## monolayer of MoS₂ with S replaced by Cl at 2.9 per nm², recoil ejection of MoCl2 from the surface, outward-normal kick to the whole MoCl₂ group incl. shared ligands, 4 Mo-S and 4 Cl-Mo bonds to the surface, Mo 1.90 Å below the highest atom, 1.40 nm² cell, 0 K
r2SCAN results
mean length of its Mo-S bonds to the surface (before the kick): 2.38 Å
mean length of its Cl-Mo bonds to the surface (before the kick): 2.55 Å
mean Mo-Cl bond length within the group (before the kick): 2.62 Å
total Bader charge of the group (before the kick): 0.05 e
Bader charge of the kicked Mo (before the kick): 1.08 e
mean Bader charge of the Mo bonded to it (before the kick): 1.10 e